Within ωB97X-D3(BJ), the gas-phase ligand exchange Rh(acac)(cod) + Al(CH3)2Cl → Rh(cod)Cl + Al(acac)(CH3)2 (acac: acetylacetonate, cod: 1,5-cyclooctadiene) is found to have a Δ_rS(298 K, 1 bar) of 7.3 J/(mol K) and a zero-point vibrational energy contribution to the heat of reaction of 0.1 kJ mol⁻¹.
one sulfur atom introduced into the amorphous Ta₄N₅ structure (averaged over structural models, ZPE neglected) was studied in RPBE on rescaled r2SCAN geometries (remark: not checked against measurements; leaves out a cell with no converged saddle; for H in metallic glasses such barriers are mostly above the measured ones; a learned potential made the glass), where its permeation activation energy E_P per atom relative to S₂ gas in its triplet state equals 2.75 eV.
the gas-phase abstraction Ni(Me-amd)2 + CH3 → Ni(CH3NC(CH2)NCH3)(Me-amd) + CH4 (Me-amd: N,N'-dimethylacetamidinate) was studied in ωB97M-V//ωB97X-D3(BJ) (remark: this method missed its lab check on transition metals' reaction enthalpies), where its 298 K reaction enthalpy equals -31.1 kJ mol⁻¹, its free enthalpy of reaction Δ_rG at 100 °C and 1 bar equals -32.5 kJ mol⁻¹, its free enthalpy of reaction Δ_rG at 200 °C and 1 bar equals -32.8 kJ mol⁻¹, its free enthalpy of reaction Δ_rG at 300 °C and 1 bar equals -33.2 kJ mol⁻¹ and its free enthalpy of reaction Δ_rG at 400 °C and 1 bar equals -33.5 kJ mol⁻¹.
An In atom (with a share of the trapped electrons; neighbours O at 2.15, 2.24, 2.25 and 2.37 Å; nearest metal Ga at 2.76 Å; 2.87 Å from the defect) at interstitial H (charge -1; as a hydroxyl; nearest metals Zn at 2.4 Å, In at 2.6 Å, In at 2.7 Å, Ga at 2.9 Å and Zn at 2.9 Å) in amorphous In-Ga-Zn oxide (In:Ga:Zn = 1:1:2) was studied in r²SCAN (remark: a learned potential made the glass; it may ionize in a larger cell; metals trap two of the electrons, and in HSE06 such forms are almost never as stable as charge +1; includes a lasting rearrangement of the glass), where its s-electron gain inside the atomic sphere vs. the same atom with no defect equals 0.17.